Simulation summary

Calculations on CdHg2S3 in Cc with DFT-r2SCAN yield a theoretical density of 6.510 g/cm³, a mean nearest-neighbour distance of 2.555 Å, a unit-cell edge length a of 7.248 Å, a unit-cell edge length b of 12.55 Å, a c of 7.255 Å and a conventional-cell β of 109.5 deg.
With r2SCAN+D3(BJ), we obtain for Nb5C4N in R-3m a DOS near E_F (about ±0.4 eV) of 0.374 states/eV per atom.
Calculations on a 2D sheet of TaMoS3Se in Cm (1 layer) with r2SCAN+D3(BJ) yield a cleaving energy of 0.48 J/m².
Calculations on the CoSn4(110) surface in I41/acd (6.5 Å film) with DFT-PBEsol yield a DOS near E_F (about ±0.2 eV) of 0.723 states/eV per atom.
Calculations on the SrCoNi2(11-20) surface in R-3m (4.0 Å film) with DFT-PBEsol yield a DOS near E_F (about ±0.2 eV) of 1.658 states/eV per atom, a spin polarization P close to the Fermi level of -74.80 % and a largest single-site spin moment (m_max) of 1.771 μ_B.
Calculations on Sn(Sb) in Ga5PAs3Sb in Cm (1 in 5) with DFT-r2SCAN yield a calculated largest energy gap near the Fermi level of 0.483 eV and a calculated E_LUMO − E_HOMO of 0.000 eV.
With DFT-HSE06, we obtain for Hf2TaMoSi2 in Pmc21 a calculated E_g of 0.00 eV.
With r2SCAN+D3(BJ), we obtain for the BiSeI(010) surface in Pnma (8.5 Å film) (remark: doubtful: it includes the strain energy of another functional's geometry) a surface energy per unit area of 0.36 J/m².